{"compound": "Cu2HgSnSe2Te2", "space_group": "C2", "method": "PET-OMAD-S (machine-learned potential)", "polycrystalline shear modulus in the Voigt-Reuss-Hill approximation [GPa]": 17.90, "E_Hill [GPa]": 48.30, "VRH Poisson's ratio": 0.349, "longitudinal sound speed in the polycrystalline material [km s⁻¹]": 3.402, "transverse acoustic velocity v_T in polycrystalline form [km s⁻¹]": 1.638, "θ_D from the mean sound velocity [K]": 183.3}